Simulation summary

DFT-r2SCAN gives SrAg2CuF6 (space group P21/c, #14) an elastic constant (C44) of 14.5 GPa, an elastic constant (C55) of 14.2 GPa, an elastic constant (C66) of 26.0 GPa, an elastic constant (C15) of -3.5 GPa, an elastic constant (C25) of 5.9 GPa and an elastic constant (C35) of -1.9 GPa.

r2SCAN+rVV10 gives CsPaH2Cl8 (space group P-1, #2) an elastic constant (C11) of 19.8 GPa, an elastic constant (C12) of 5.8 GPa, an elastic constant (C13) of 8.4 GPa, an elastic constant (C22) of 21.4 GPa, an elastic constant (C23) of 4.9 GPa and an elastic constant (C33) of 25.6 GPa.

DFT-r2SCAN gives Hf2ZrNi4As4 (space group Pm, #6) an elastic constant (C11) of 219 GPa, an elastic constant (C12) of 97.7 GPa, an elastic constant (C13) of 99.2 GPa, an elastic constant (C22) of 231 GPa, an elastic constant (C23) of 112 GPa and an elastic constant (C33) of 259 GPa.

DFT-r2SCAN gives Y2FeIr2 (space group Immm, #71) an elastic constant (C11) of 200 GPa, an elastic constant (C12) of 128 GPa, an elastic constant (C13) of 90.8 GPa, an elastic constant (C22) of 214 GPa, an elastic constant (C23) of 82.6 GPa and an elastic constant (C33) of 198 GPa.

r2SCAN+rVV10 gives C9H16DyNaO9 (space group P-1, #2) an elastic constant (C11) of 41.9 GPa, an elastic constant (C12) of 9.8 GPa, an elastic constant (C13) of 6.0 GPa, an elastic constant (C22) of 37.2 GPa, an elastic constant (C23) of 7.6 GPa and an elastic constant (C33) of 17.3 GPa.

DFT-r2SCAN predicts that Ca2Co5Si4 (space group Fmmm, #69) has an elastic constant (C44) of 88.0 GPa, an elastic constant (C55) of 96.1 GPa and an elastic constant (C66) of 67.7 GPa.

DFT-r2SCAN predicts that YCoB4 (space group Pbam, #55) has an elastic constant (C44) of 148 GPa, an elastic constant (C55) of 155 GPa and an elastic constant (C66) of 228 GPa.

DFT-r2SCAN gives YZrGa6 (space group P4/mmm, #123) an elastic constant (C11) of 145 GPa, an elastic constant (C12) of 60.3 GPa, an elastic constant (C13) of 57.9 GPa, an elastic constant (C33) of 142 GPa, an elastic constant (C44) of 33.9 GPa and an elastic constant (C66) of 35.6 GPa.